Computed values

| formula | case | theory | remark | result |
|---|---|---|---|---|
| Ge-I | substitutional Pd dopant, at the measured lattice, charge 0, atom: Ge with 1 Pd at 2.38 Å and 3 Ge at 2.40 to 2.46 Å, 2.4 Å from the defect | r2SCAN | the ground state's spin is unsure | Bader charge of Ge (ground state) 0.02 e; change in the Bader charge of Ge (from the perfect crystal) 0.02 e |
| additional germanium atom in the amorphous W<sub>39</sub>Si<sub>23</sub>N<sub>38</sub> matrix | relaxed from the largest voids, mean over sites | r2SCAN | a learned potential made the glass | Bader charge of Ge (at rest) 0.55 e; Bader volume of Ge (at rest) 15.3 Å³; magnetic moment of Ge (at rest) 0 μB; distance from Ge to its nearest atom (at rest) 1.98 Å |